Zr6Zn2P [P-62m] / AM05 / volume per atom: 19 A^3/atom
Ga5In3N6As2 [P3m1] / HSEsol / volume per atom: 15 A^3/atom